Within DFT-r2SCAN, SrGeP$_{2}$O$_{8}$ (space group C2/m) (-0.5% uniaxial strain along [010]) is found to have a softest optical mode frequency at q = 0 (negative if unstable) of 59.80 1/cm, a mean electronic dielectric constant ε$_{∞}$ of 2.800 and an orientationally averaged refractive index in the long-wavelength limit of 1.673.

Hg4SSe3 (space group P3m1) was studied in PET-OMAD-S (machine-learned potential), where its isotropic shear modulus μ (Hill approximation) equals 13.16 GPa, its Young's modulus (Voigt–Reuss–Hill average) equals 36.37 GPa, its elastic constant C$_{11}$ equals 68.57 GPa, its elastic constant C$_{12}$ equals 44.94 GPa, its elastic constant C$_{13}$ equals 38.11 GPa and its elastic constant C$_{33}$ equals 81.39 GPa.

Within DFT-r2SCAN, SnPd$_{3}$Mg$_{2}$ (space group P-3m1) is found to have a 300 K lattice-scattering resistivity in the basal plane of 8.643 μΩ cm, a phonon contribution to the c-axis resistivity at 300 K of 8.217 μΩ cm, an electron-phonon coupling constant λ of 0.337 and a 300 K electron mean free path of 13.24 nm.

Within DFT-r2SCAN, GaAlAu$_{2}$S$_{4}$ (space group I-4) is found to have a reciprocal of the direction-averaged inverse hole effective mass of 0.474 m₀.

Within HSEsol, B$_{2}$PSb (space group R3m) is found to have a computed direct gap E$_{g}$,dir of 2.230 eV.

Within DFT-HSE06, Sr$_{2}$CsO$_{6}$I (space group R-3) is found to have a computed VBM–CBM gap of 4.38 eV.

Cu2CdSiO4 (space group C2/m) was studied in DFT (LDA) (remark: doubtful), where its reciprocal of the direction-averaged inverse hole effective mass equals 1.819 m₀.

In3N2P (space group P3m1) (+1% uniaxial strain along [11-20]) was studied in DFT-PBEsol (remark: without LO-TO splitting), where its highest phonon wavenumber at q = 0 (without LO–TO splitting) equals 531 1/cm.